Simulation summary

When Zn3As2O8 (C2/c) (using the Zn3P2O8 cell parameters) is calculated with PBE, the average distance from each atom to its closest neighbor is 1.767 Å and the average nearest-neighbor distance at the 4-coordinate As site is 1.726 Å.
When WO3 (P4/nmm) (+2% uniaxial strain along [110]) is calculated with PBEsol, the strain energy Es is 8.511 meV/atom and the axial stress under uniaxial loading (tensile positive) is 9.970 GPa.
We ran PBEsol on ordered Si0.5Ge0.5 (P-3m1) (-2.4% biaxial strain parallel to (0001)) and found that its computed energy band gap is 0.00 eV. Experimentally, Si0.5Ge0.5 (alloy, amorphous) has an optical gap of 1.43 eV (film, hydrogenated a-Si,Ge:H, about 50 at.% Ge, magnetron sputtered, Tauc plot).
We ran PBE on Ti4CrN5 (R-3m) (external pressure of 6 GPa) and found that its ΔV/V0 is -2.111 %.
When ordered Nb0.5Ta0.5Mo (Fm-3m) (-3% biaxial strain parallel to (001)) is calculated with SevenNet-0 (machine-learned potential), the volume per atom is 16.7 Å³/atom.
When Al3As2Sb (I-4m2) is calculated with PET-OMAD-S (machine-learned potential), the c44 is 42.66 GPa.
We ran MS2 on RhPtCu2 (P4/mmm) (using the RhPtAl2 cell parameters) and found that its mean density of states in a window of roughly ±0.2 eV centred on EF is 0.990 states/eV per atom, its average Fermi velocity is 2.983 10⁵ m/s, its electron spin polarization in an energy window around EF is -35.31 % and its largest local magnetic moment (spin contribution) is 0.756 Bohr magnetons.
When ordered InTe0.25Se0.5S0.25 (P3m1) is calculated with PBE+D3(BJ), the lowest optical-branch frequency at the BZ center (negative for an imaginary mode) is 16.70 cm-1.
We ran MACE-MPA-0 (machine-learned potential) on PtPd2Co3Si3 (Amm2) and found that its isotropic shear modulus μ (Hill approximation) is 70.72 GPa, its E_VRH is 189.3 GPa, its ν (Hill average) is 0.339, its longitudinal sound velocity vl (polycrystalline) is 5.440 km/s, its polycrystalline shear wave velocity is 2.688 km/s and its θD from elastic constants is 386.0 K.
When 1T-TiSe2 (+0.5% biaxial strain parallel to (0001)) is calculated with PBE+D3(BJ), the mean density of states in a window of roughly ±0.2 eV centred on EF is 0.310 states/eV per atom, the average Fermi velocity is 4.089 10⁵ m/s, the strain energy Es is 0.277 meV/atom and the average in-plane stress (σxx + σyy)/2 (tensile > 0) is 0.658 GPa.
When ordered Sn0.5Si0.5HfO4 (Pmmm) is calculated with PBEsol, the formation energy per atom is -2.80 eV per atom.
We ran r²SCAN on γ-Li3VO4 and found that its longest O–X distance (X = first-shell neighbor) is 1.936 Å.
When ordered Mg0.5Cd0.25Zn0.25Te (R3m) is calculated with MACE-MPA-0 (machine-learned potential), the volume per atom is 33.8 Å³/atom.
We ran MACE-MPA-0 (machine-learned potential) on Ag3In3Sb2 (Pmm2) and found that its isotropic shear modulus μ (Hill approximation) is 9.03 GPa, its E_VRH is 25.17 GPa, its ν (Hill average) is 0.394, its longitudinal sound velocity vl (polycrystalline) is 2.687 km/s, its polycrystalline shear wave velocity is 1.126 km/s and its θD from elastic constants is 127.1 K.
When TaVSe5 (P2/m) is calculated with PBEsol, the mean first-shell distance at the Se site is 2.479 Å.
We ran WC on HfSi3O8 (R3m) and found that its computed direct gap Eg,dir is 4.734 eV.